When ThOs<sub>2</sub>SiC in #63 is calculated with r2SCAN, the net magnetic moment μ is 0.0 Bohr magnetons per atom.